Computed values

[MS-PBEl] MgGa₂SiO₆ (I4/m, No. 87): volume per atom = 10 Å^3/atom
[GGA-PBEsol] full-Heusler Ba₂AuSb, +3% (001) biaxial strain: volume per atom = 35 Å^3/atom
[HSE] Ge7C3 (Imm2): volume per atom = 16 Å^3/atom
[DFT-LDA] TiRu₂ (P6̄m2, No. 187): volume per atom = 14 Å^3/atom